Simulation summary

r2SCAN+rVV10 predicts that LiGa3SnP4 (space group P3m1) has a lattice thermal conductivity along a at 300 K by the Boltzmann equation in r2SCAN of 14.34 W/(m K), a lattice thermal conductivity along b at 300 K by the Boltzmann equation in r2SCAN of 14.34 W/(m K), a lattice thermal conductivity along c at 300 K by the Boltzmann equation in r2SCAN of 1.74 W/(m K), a free path beyond which half of the heat is carried at 300 K by the Boltzmann equation in r2SCAN of 88.6 nm, a mean lattice thermal conductivity with one isotope of each element at 300 K by the Boltzmann equation in r2SCAN of 10.53 W/(m K) and a share of the heat-carrying phonons' scattering that is by four-phonon collisions at 300 K by the Boltzmann equation in r2SCAN of 12.9 %. Experiment gives SiC (β, F-43m) a bulk modulus of 220 GPa. DFT-r2SCAN gives orthorhombic SiC (space group Pnnm) a bulk modulus of 222 GPa. r2SCAN+U with the gap of HSE06, with independent particles gives monoclinic TiO (space group C2/m) a film's extinction coefficient k at 365 nm of 1.51 and a film's refractive index n at 365 nm of 1.75. r2SCAN+U predicts that orthorhombic barium nickel oxide (BaNiO2) (space group Cmcm) has a bulk modulus of 85 GPa.